Within GGA-PBEsol, ordered ZnS$_{0.25}$Se$_{0.75}$ (11$\bar{2}$0) (space group P3m1) (7.9 Å film) is found to have a γ$_{surf}$ of 0.37 J/m2.